Simulation summary

SbBO3 (R3c) | HSE | computed VBM–CBM gap: 4.22 eV
K2Cu3InS4 (P42/mcm) | GGA-PBE | atomic volume: 21.4 Å^3/atom
Fe2OBr2F (P-1) | r2SCAN+rVV10 | mass per unit volume: 4.05 g/cm^3 | decomposition energy ΔE_d (compound minus competing phases): 56 meV per atom | E_coh: 4.12 eV/atom
Cu3CrF12 (P21/c) | r2SCAN+U | enthalpy of formation: -2.02 eV/atom